{"formula": "Pb13Bi10Te15", "sg": "R3m", "xc": "r2SCAN+rVV10", "mean atomic volume [Å³ per atom]": 34.3}